First-principles data

crystal, symmetry, system, theory, remark, result
CsScS2, P63/mmc, "In substituting for Sc (InSc), substituted fraction x = 1/8", DD-RSH-CAM, -, calculated width of the largest electronic gap close to EF 3.037 eV; calculated highest occupied to lowest unoccupied eigenvalue gap 3.037 eV
scandium oxyiodide, C2/m, "free-standing 2D crystal, 1 ML", HSE06+D3, -, calculated Eg 3.14 eV
PtCuAl3, P3m1, "(11-20) face, 6.3 Å slab", AM05, doubtful: it includes the strain energy of another functional's geometry, surface energy per unit area 1.52 J m⁻²
Cd2OTe, I-42d, -, r²SCAN, -, lattice parameter a 5.797 angstrom; unit-cell edge length c 11.33 angstrom; crystal density 6.430 g/cc; average nearest-neighbor distance ⟨dNN⟩ 2.374 angstrom; minimum atomic pair distance r_min 2.218 angstrom
LaNiCuAl2, P4/nmm, "(100) face, 6.3 Å slab", r²SCAN, -, average nearest-neighbor distance ⟨dNN⟩ 2.540 angstrom; slab thickness between the outermost nuclei 4.424 angstrom; minimum atomic pair distance r_min 2.298 angstrom
TaAgS2, P63/mmc, "(10-10) surface, 14.2 Å film", LDA, -, electron work function 4.68 eV
Pd4BiP, Cm, -, HSE06, -, cell volume per atom 16.9 Å³ per atom
In3Bi3S8, R-3m, -, PBEsol, -, E_form -0.40 eV/atom
NaSnF2Cl, P21/m, -, HSE06, doubtful: it includes the strain energy of another functional's geometry, E_form -2.15 eV/atom
HfZrC, P3m1, "(11-20) face, 6.5 Å slab", r²SCAN, -, surface energy per unit area 2.45 J m⁻²
ordered Sr0.5Ca0.5O2, C2/m, -, PBEsol, -, lowest q = 0 optical phonon frequency ν_opt (minus sign if imaginary) 81.02 cm^-1
InAu2Sb, Pm, -, r²SCAN, -, lattice parameter a 4.126 angstrom; b-axis lattice constant 3.936 angstrom; unit-cell edge length c 5.611 angstrom
LaSc5Zn4, P4/mmm, "(110) surface, 9.4 Å film", LDA, -, electronic DOS in a window of about ±0.2 eV centered on the Fermi energy 1.291 states/eV per atom
Mg8Ag6Sn, -, "(10-11)-oriented film, approximately 13 Å thick, indexed in the ordered unit cell, with Zn on the outermost Ag sites", HSE12s, -, electron work function 3.94 eV
WAlO4, C2/m, "Pb substituting for Al (PbAl), substituted fraction x = 1/6", HSE06, -, energy of substitution 7.91 eV
Pd2In3, P-3m1, "Ir substituting for Pd (IrPd), substituted fraction x = 1/12", r2SCAN+SOC, doubtful: it includes the strain energy of another functional's geometry, energy of substitution 0.65 eV